Computed values

VW2Si3Ge3 (space group Cm) was studied in DFT (PBEsol), where its Si–neighbour distance averaged over the 10 closest atoms equals 2.647 Å and its Ge–neighbour distance averaged over the 10 closest atoms equals 2.654 Å.
Ti2SiGe3 (space group P2/c) was studied in DFT (PBEsol), where its Si–neighbour distance averaged over the 10 closest atoms equals 2.723 Å.
Within DFT (PBEsol), Ti4Ge2Ni3Si3 (space group C2) is found to have a Si–neighbour distance averaged over the 10 closest atoms of 2.636 Å and a Ni–neighbour distance averaged over the 10 closest atoms of 2.611 Å.